Computed values

crystal	system	method	remark	reaction energy (from the separated reactants to the product, at the best site found) [eV]
3C-SiC(001)-2×1, otherwise covered with H	reaction SiHCl(g) → SiHCl* (addition to dangling bonds; the Si atom bridges the two sites) at the two atoms of one dimer (bare Si and bare Si), cell cross-section 1.52 nm² parallel to the surface	RPBE//r2SCAN+rVV10	not checked against measurements	-2.52